Pd2PtAu (P4/mmm, tetragonal) by RPA@r2SCAN => ΔHf -0.05 eV atom⁻¹
Sc2PN (R-3m, rhombohedral) by SCAN => ΔHf -1.76 eV atom⁻¹